{"compound": "SiO2 on 4H-SiC(11-20)", "system": "Si on C's site (charge 0; 2.0 Å into the 4H-SiC from the interface; nearest its centre are Si at 0.0 Å, C at 2.0 Å and Si at 2.2 Å) in a stack", "method": "PBEsol on HSE06 geometries", "remark": "atoms' shifts narrowly missed their lab check; one small model of the interface", "defect-induced ΔE_B(C 1s) (initial state, one atom 3.2 Å from the defect center, lower of 2 distinct values there) [eV]": 0.17, "defect-induced ΔE_B(C 1s) (initial state, one atom 3.2 Å from the defect center, higher of 2 distinct values there) [eV]": 0.29, "defect-induced Si 2p BE shift in the initial-state approximation (one atom, 3.3 Å from the defect center) [eV]": 0.13, "defect-induced C 1s BE shift in the initial-state approximation (one atom, 3.4 Å from the defect center) [eV]": 0.09}
{"compound": "p(2×2)-O/Ir(111) (0.25 ML, fcc hollow)", "system": "surface O atom (bonded to 3 Ir, and to Ga of the adsorbate; 0.1 Å above the adsorbate-free surface's top heavy atom) beside intact adsorbed GaCl3, coverage 0.98 per nm²", "method": "PBEsol ΔSCF on r2SCAN+rVV10 geometries", "remark": "its lab check passed, but had no case like this; at best metastable, as a reacted form is lower", "O 1s binding energy (referenced to the Fermi level, calibrated to one measured line) [eV]": 530.89}
{"compound": "(111)-oriented bixbyite Y2O3 with a clean surface", "system": "reaction Y* + TaF5(g) → [1 Ta in Y's place, with 2 F adsorbed]* + YF3(g) at a top Y atom (originally bonded to 5 O), 1.94 nm² cell", "method": "rev-vdW-DF2//r2SCAN+rVV10", "remark": "not checked against measurements", "conversion reaction energy [eV]": -2.80}
{"compound": "cubic GaP", "system": "P(Ga), charge -1, spin 1/2, about C3v symmetry, nucleus: P with 3 P at 2.29 to 2.30 Å, part of the defect and with the most spin", "method": "DFT-HSE06", "remark": "the isotropic part lacks core polarization", "³¹P isotropic hyperfine interaction a_iso [MHz]": 1996, "³¹P anisotropic hyperfine coupling constant b (A∥ = a + 2b) [MHz]": 100}
{"compound": "HI adsorbate on a Mo/Si-terminated (110) slab of tetragonal MoSi2", "method": "detailed balance with unit sticking on RPBE//rev-vdW-DF2", "remark": "the same calculation in rev-vdW-DF2 missed its lab check on binding energies", "log10 k_des (s⁻¹) at 200 °C": 12.6, "log10 k_des (s⁻¹) at 300 °C": 13.0, "log10 k_des (s⁻¹) at 400 °C": 13.2}
{"compound": "hydroxylated, reconstructed SrO-terminated (001) surface of tetragonal SrTiO3, with OH bridging two Sr and lattice OH, after adsorbing 3.3 HCl per nm²", "system": "removal of one surface atom as H2O(g), 1.21 nm² cell", "method": "rev-vdW-DF2//r2SCAN+rVV10", "remark": "not checked against measurements; a rebuilt layer, which a real surface needn't reach; an upper bound", "ΔE_rem (minimum over sites found, any ligands supplied by the surface) [eV]": 0.74}
{"compound": "(0001)-oriented wurtzite-phase ZnO, surface-hydroxylated to 5.6 bridging OH groups/nm²", "system": "surface Zn atom (bonded to 3 O, and to C of the adsorbate; 1.1 Å below the adsorbate-free surface's top heavy atom) beside intact adsorbed C2H4, coverage 0.92 per nm²", "method": "HSE06 ΔSCF on r2SCAN+rVV10 geometries", "remark": "the slab has an unscreened polarization field; the slab's own field lowers the top's lines by roughly 0.2 eV against the substrate's; a bond of the surface opens", "Zn 2p3/2 BE shift from the substrate signal [eV]": -0.42}
{"compound": "monolayer MoS2, with one top S in 16 missing", "system": "reaction AlMe3 → AlMe2* + Me* (dissociative adsorption), 1.40 nm² cell", "method": "HSE06-D3(BJ)//r2SCAN+rVV10", "remark": "not checked against measurements; the path was followed in a higher electronic state", "energy of reaction, from isolated reactants to product [eV]": -0.15}
{"compound": "cubic RhAl", "space_group": "#221", "system": "vacancy-mediated migration of Fe, on Al's site, paired with a vacancy of Al", "method": "optB86b-vdW on r2SCAN geometries", "remark": "not checked against measurements; activation energies built on it missed their lab check", "E_m (3D) [eV]": 2.52, "maximum saddle-point energy of the dopant-moving jumps, with the lowest dopant–vacancy pair as zero [eV]": 2.52}
{"compound": "sinoite (Si2N2O)", "system": "Au(i), in the lowest form on its migration path", "method": "DFT-r2SCAN", "remark": "a rival form or path lies close; not checked against measurements", "relaxation volume for q = -1, E_F at the VBM [Å3]": 15.7, "Ω_rel for q = -1 with E_F at the conduction-band minimum [Å3]": 5.0}
{"compound": "Cl_i migration along the (11-22) twin boundary of WC-structure TaN", "method": "DFT-r2SCAN", "remark": "not checked against measurements; the defect's lowest form includes an antisite, and might come apart; some host atoms leave their sites in the lowest form", "energy of the defect at the boundary minus that of the same defect in bulk TaN [eV]": -9.22}
{"compound": "saddle-point geometry for B migrating into the Si-terminated tetragonal WSi2(112) surface", "system": "1.2 B atoms/nm², between its most stable site up to 2.15 Å deep and that 2.15 to 4.3 Å deep", "method": "rev-vdW-DF2", "remark": "the saddle leads to a state with a displaced host atom", "maximum host-atom displacement Δr_max [angstrom]": 2.60, "host-lattice strain energy [eV]": 2.63}
{"compound": "diamond cubic Si", "system": "Al(Si)–C(i) center, net spin 1 μB at charge 0 and 0 μB at charge -1, in a metastable form at charge 0", "method": "DFT-r2SCAN", "remark": "such barriers missed their lab check, and real ones can be far lower", "ΔE_b for electron capture, q = 0 (classical, from potential energy curves along the configuration coordinate) [eV]": 0.21, "Marcus barrier for electron capture in charge state 0 [eV]": 0.19, "nonradiative hole capture barrier in the Marcus approximation, charge state -1 before capture [eV]": 0.38}
{"compound": "GaN(10-10) with one NH2 on each top Ga and one H on each top N, after 2.0 NH2 per nm² are replaced by Cl", "system": "reaction NH2(surface) + HCl(g) → Cl(surface) + NH3(g), 0.99 nm² cell", "method": "HSE06//r2SCAN+rVV10", "remark": "not checked against measurements", "mean reaction energy between zero coverage and this coverage [eV]": -1.15, "average reaction energy from 1.0 per nm² to this coverage [eV]": -1.15}
{"compound": "amorphous In-Ga-O with In:Ga = 1:2", "system": "Ga atom (with a share of the trapped electrons; neighbours O at 1.87, 1.99, 2.02 and 2.02 Å; nearest metal In at 2.96 Å; 1.79 Å from the defect) at an O vacancy (charge 0; the missing O was bonded to 3 In and 1 Ga; nearest metals Ga at 1.8 Å, In at 2.0 Å, In at 2.0 Å, In at 2.8 Å and In at 3.6 Å)", "method": "DFT-r2SCAN", "remark": "not checked against measurements; a learned potential made the glass; with the core hole its sign may differ", "Ga 1s binding energy shift without final-state effects, relative to the Ga average in the defect-free film [eV]": 0.63, "initial-state chemical shift of the Ga 1s XPS binding energy from the same atom's defect-free value [eV]": 0.32}
{"compound": "O-precovered Ru(0001) (0.25 ML, hcp sites, 2×2)", "system": "F atom (bonded to C) of intact adsorbed CH2F2, coverage 0.99 per nm²", "method": "r2SCAN+rVV10", "F–C bond length [angstrom]": 1.34, "height along the surface normal, measured from the adsorbate-free slab's topmost heavy atom [angstrom]": 3.3}
{"compound": "alpha-AlF3", "system": "Er(Al)", "method": "DFT-r2SCAN", "shortest Er–F separation, defect charge +1 [angstrom]": 2.07, "magnitude of the Er displacement from its lattice site for defect charge +1 [angstrom]": 0.06, "shortest Er–F separation, defect charge 0 [angstrom]": 2.10, "magnitude of the Er displacement from its lattice site for defect charge 0 [angstrom]": 0.00}
{"compound": "2×1 reconstruction of the clean Ge(001) surface", "system": "reaction PH2C(CH3)3(g) → PHC(CH3)3* + H* (dissociative adsorption) at neighbouring atoms of two dimers in one row (bare Ge and bare Ge), 2.56 nm² cell", "method": "HSE06-D3(BJ)//r2SCAN+rVV10", "remark": "not checked against measurements", "precursor-state adsorption energy before reaction (negative = bound) [eV]": -1.69, "energy of reaction, from isolated reactants to product [eV]": -1.53}
{"compound": "H3O⁺-assisted cleavage of the Ge–N bond in GeF3-NHGe(OH)3 (a model cluster for the oxidized germanium nitride surface) by HF in water", "system": "3 further explicit waters, etchant at 1 mol/L, its parts already together, associative path", "method": "ωB97M-V/C-PCM//B3LYP-D4", "remark": "this method missed its lab check", "product-complex free energy at 25 °C, referenced to the free reactants [kJ/mol]": -55.9}
{"compound": "gaseous SnF(hmds)", "system": "name: (bis(trimethylsilyl)amido)fluorotin", "method": "G0W0@ωB97X-D3(BJ)//ωB97X-D3(BJ)", "remark": "not checked against measurements", "IE of occupied level 2, numbered from the top with degenerate levels merged [eV]": 10.7, "IE of occupied level 3, numbered from the top with degenerate levels merged [eV]": 11.0, "IE of occupied level 4, numbered from the top with degenerate levels merged [eV]": 11.6, "IE of occupied level 5, numbered from the top with degenerate levels merged [eV]": 11.8, "IE of occupied level 6, numbered from the top with degenerate levels merged [eV]": 12.8, "IE of occupied level 7, numbered from the top with degenerate levels merged [eV]": 13.0}
{"compound": "4H-SiC", "space_group": "#186", "system": "Si(C)–Si(C) center, 4H polytype, charge +1, spin 1/2, on the hexagonal site of C and the hexagonal site of C, about Cs symmetry, nucleus: Si with 4 C at 1.86 to 1.89 Å, 3.75 Å from the atom with the most spin, mean of 2 alike", "method": "DFT-HSE06", "remark": "the isotropic part lacks core polarization", "²⁹Si principal hyperfine coupling constant (smallest in magnitude) [MHz]": -1.94, "intermediate-magnitude principal value of the ²⁹Si hyperfine tensor [MHz]": -2.25, "silicon-29 hyperfine interaction along the principal axis of strongest coupling [MHz]": -4.33}
{"compound": "amorphous In-Ga-Zn-O (In:Ga:Zn = 1:1:4)", "system": "O atom (bonded to 1 In, 1 Ga and 1 Zn; 2.97 Å from the defect) at an O vacancy (charge +2; the missing O was bonded to 1 In, 1 Ga and 2 Zn; nearest metals Zn at 2.6 Å, In at 2.6 Å, Ga at 2.7 Å, Zn at 2.8 Å and Ga at 3.2 Å)", "method": "HSE06 on r2SCAN geometries", "remark": "such values missed their lab check; a learned potential made the glass", "¹⁷O quadrupole coupling constant (C_Q) [MHz]": 4.73}
{"compound": "β-ZrF4(100) decorated with a single ZrF4 unit", "system": "reaction Zr* + 4 F* + 4 HNMe2(g) → Zr(NMe2)4(g) + 4 HF(g) at the added Zr atom (originally bonded to 6 F), 1.54 nm² cell", "method": "RPBE//r2SCAN+rVV10", "remark": "r2SCAN+rVV10 missed its lab check on which materials etch", "total reaction energy per atom removed [eV]": 5.13}
{"compound": "cubic AlSb", "system": "Mo(Al), charge +1, 2 unpaired electrons, no free-carrier scattering, 1e20 defects/cm³", "method": "r2SCAN + T-matrix and Boltzmann transport", "remark": "this method missed its lab check on dopants that give free carriers; leaves out scattering by the defect's spin or reorientation", "average phonon-defect relaxation rate 1/τ at 0.5 THz, mass mismatch only [ns⁻¹]": 0.023, "average phonon-defect relaxation rate 1/τ at 1 THz, mass mismatch only [ns⁻¹]": 0.58, "average phonon-defect relaxation rate 1/τ at 1.5 THz, mass mismatch only [ns⁻¹]": 11, "average phonon-defect relaxation rate 1/τ at 2 THz, mass mismatch only [ns⁻¹]": 24, "average phonon-defect relaxation rate 1/τ at 3 THz, mass mismatch only [ns⁻¹]": 12}